Formula; Symmetry; Method; ΔH_mix relative to ZnO (P63mc) and MgO (P63mc) [meV/atom]
Mg5ZnO6; #157; PBE; -4.026